We ran HSE06 + spin-orbit coupling on holes in TiZr3Pb4O12 (#8) and found that its peak relaxation-time-normalized power factor at 900 K is 64 ×10¹⁰ W/(m K² s).
We ran HSE06 + spin-orbit coupling on conduction electrons in In2Bi4S9 (#165) and found that its peak τ-scaled power factor σS²/τ at 300 K under the constraint abs(S) ≥ 100 μV K⁻¹ is 2.7 ×10¹⁰ W/(m K² s) and its peak τ-scaled power factor σS²/τ at 600 K under the constraint abs(S) ≥ 100 μV K⁻¹ is 7.8 ×10¹⁰ W/(m K² s).